DFT results

Q: What does PBEsol give for MgGeO₃ (C2/m) (+1.5% equibiaxial strain in (001))?
A: The maximum distance from Ge to its first-shell neighbors is 1.744 angstrom and the out-of-plane strain normal to (001) is -1.345 %.